Computed values

formula; symmetry; system; theory; calculated band gap [eV]
tetragonal ordered Ge0.75Si0.25; P-4m2; (100) biaxial strain, ε = -2%; DFT-LDA; 0.15
tetragonal MgPbO2; P4mm; -; rev-vdW-DF2; 1.76